Within PBEsol, NaBrF2 (P63/mmc) (remark: doubtful: the cell is unstable against strain in DFT) is found to have a c11 of 36.74 GPa, a c12 of 13.11 GPa, a c13 of 20.08 GPa, a c33 of 70.11 GPa and a c44 of -5.33 GPa. Within PET-MAD-S 1.6 (machine-learned potential), AuAgBr6 (R-3) is found to have a c11 of 21.27 GPa, a c12 of 10.48 GPa, a c13 of 20.79 GPa, a c33 of 45.02 GPa and a c44 of -2.60 GPa. In2OTe2 (I41md) was studied in PBEsol (remark: doubtful: the cell is unstable against strain in DFT), where its c11 equals 58.98 GPa, its c12 equals 17.51 GPa, its c13 equals 6.39 GPa, its c33 equals 27.71 GPa and its c44 equals 7.05 GPa. Cs2RbInF6 (R-3) was studied in SevenNet-0 (machine-learned potential) (remark: doubtful: the cell is unstable against strain in DFT), where its c11 equals 35.84 GPa, its c12 equals 25.71 GPa, its c13 equals 19.45 GPa, its c33 equals 37.38 GPa and its c44 equals 8.07 GPa. SrCdF4 (I4_1/a) was studied in PBEsol, where its c11 equals 118.0 GPa, its c12 equals 41.33 GPa, its c13 equals 23.49 GPa, its c33 equals 79.56 GPa and its c44 equals 19.31 GPa. Ba2LuAgO4 (P4/mmm) was studied in MACE-MPA-0+D3(BJ) (machine-learned potential), where its c11 equals 168.1 GPa, its c12 equals 36.87 GPa, its c13 equals 35.16 GPa, its c33 equals 192.8 GPa and its c44 equals -1.47 GPa. Within SevenNet-0 (machine-learned potential), Mg2RuIn3 (R-3m) (remark: doubtful: it relaxed to a cell whose proportions differ from the given one's by over 8%) is found to have a c11 of 65.27 GPa, a c12 of 61.01 GPa, a c13 of 72.25 GPa, a c33 of 153.8 GPa, a c44 of 26.00 GPa and a highest Γ-point phonon frequency of the simulation cell of 283.4 cm-1. Within PBEsol, Al3Co4Si4 (I-43m) (remark: doubtful: the cell is unstable against strain in DFT) is found to have a c11 of 97.78 GPa, a c12 of 168.9 GPa and a c44 of -60.06 GPa. Within PBEsol, YGa4AlN6 (P3m1) (remark: doubtful: the cell is unstable against strain in DFT) is found to have a c11 of 291.1 GPa, a c12 of 106.0 GPa, a c13 of 92.95 GPa, a c33 of 340.5 GPa and a c44 of -69.30 GPa. Within PET-OMAD-S (machine-learned potential), Ga3Al2N4Sb (R3m) is found to have a c11 of 240.7 GPa, a c12 of 101.6 GPa, a c13 of 29.93 GPa, a c33 of 142.7 GPa and a c44 of -33.67 GPa. Within SevenNet-l3i5 (machine-learned potential), scheelite LuNbO4 (I4_1/a) (remark: doubtful: the cell is unstable against strain in DFT) is found to have a c11 of 268.1 GPa, a c12 of 117.6 GPa, a c13 of 76.62 GPa, a c33 of 220.6 GPa and a c44 of 34.19 GPa. MgBeZn2O4 (P3m1) was studied in SevenNet-0 (machine-learned potential), where its c11 equals 90.27 GPa, its c12 equals 184.5 GPa, its c13 equals 94.71 GPa, its c33 equals 255.9 GPa and its c44 equals 39.06 GPa.